Simulation summary

[DFT (r2SCAN)] monoclinic NiRhB in No. 12: worst-axis ρ0λ = 11.6 ×10⁻¹⁶ Ω m²
[DFT (r2SCAN)] Zr4IrGa in I422: spectral reflectance R(λ) at 450 nm = 54 %, spectral reflectance R(λ) at 550 nm = 55 %, spectral reflectance R(λ) at 633 nm = 59 %, spectral reflectance R(λ) at 650 nm = 60 %
[r²SCAN+U+rVV10] rhombohedral CuNiF2 in No. 166 (remark: metallic, and in good metals electrons carry most of the heat): B/G = 2.89, longitudinal wave velocity = 3.16 km/s, vt = 1.54 km/s, Debye velocity = 1.73 km/s, θD = 214 K, minimum lattice contribution to the thermal conductivity = 0.60 W/m·K
[r²SCAN+rVV10] Sn4AsSe7 in Cm: DOS at EF with SOC = 0.33 per eV per atom